Computed values

1. 2H-MoS2 (P6_3/mmc, No. 194), nitrogen-carbon pair (N_S–C_S), 2H polytype, at the measured lattice, charge -1, atom: Mo with 1 C at 2.02 Å, 1 N at 2.04 Å and 4 S at 2.38 to 2.39 Å, 2.0 Å from the defect: r2SCAN ΔSCF (remark: such values missed their lab check, which had only other elements) core-level Mo 3d binding-energy shift (relative to the perfect crystal) -0.56 eV, initial-state part of the Mo 3d shift (relative to the perfect crystal) -0.58 eV, final-state (screening) part of the Mo 3d shift (relative to the perfect crystal) 0.02 eV